When zinc aluminum telluride (space group Pc, monoclinic) is calculated with HSE06, the heat of formation is -0.60 eV/atom.
We ran HSE06 on Pt₃SnO₈ (space group P2/m, monoclinic) and found that its heat of formation is -0.77 eV/atom.